Computed values

MACE-MPA-0 (machine-learned potential) run on Cs2LuAgCl6 [Fm-3m], neutral Cl-site vacancy, 40-atom simulation cell, with respect to the elemental phases finished: formation enthalpy = 3.30 eV
AM05 run on Zr6CoAs2 [P31m], neutral As vacancy, 27-atom cell, from the pure elements (remark: doubtful: it includes the strain energy of another functional's geometry) finished: formation enthalpy = 4.83 eV
MACE-MPA-0 (machine-learned potential) run on Nb8AsP7 [Amm2], neutral Nb-site vacancy (site 4 of 6), 32-atom simulation cell, with respect to the elemental phases finished: formation enthalpy = 2.82 eV
DFT-PBEsol run on Hg2Zn5Se2Te5 [P1], neutral Hg-site vacancy (next to 1 Se and 3 Te), 28-atom simulation cell, with respect to the elemental phases finished: formation enthalpy = 1.37 eV
PBEsol+D3(BJ) run on Cd7Se6Te [R3m], neutral Cd interstitial, 42-atom simulation cell, with respect to the elemental phases (remark: doubtful: it includes the strain energy of another functional's geometry) finished: formation enthalpy = 1.44 eV
DFT-r2SCAN run on La4Zn3Bi8 [Fmm2], neutral La interstitial, 30-atom simulation cell, with respect to the elemental phases (remark: doubtful) finished: formation enthalpy = 1.35 eV
rVV10 run on CuAuF5 [C2/c], neutral Cu vacancy, 28-atom cell, from the pure elements finished: formation enthalpy = 4.20 eV
mBEEF run on MoO3 [P1], neutral O-site vacancy (site 9 of 12), Mo-rich environment, 32 atoms per supercell (remark: doubtful: it includes the strain energy of another functional's geometry) finished: formation enthalpy = 0.94 eV